r2SCAN run on tetragonal ScIrPtSn [#119] (remark: doubtful) finished: phonon contribution to the basal-plane electrical resistivity at 300 K = 45.14 μΩ-cm, ρ_ph(300 K) along c = 16.20 μΩ-cm, total EPC strength λ = 0.102, mean free path of electrons at 300 K = 21.03 nm
r2SCAN run on tetragonal Mg2TiAl [#123] finished: phonon contribution to the basal-plane electrical resistivity at 300 K = 13.01 μΩ-cm, ρ_ph(300 K) along c = 19.70 μΩ-cm, total EPC strength λ = 0.163, mean free path of electrons at 300 K = 11.81 nm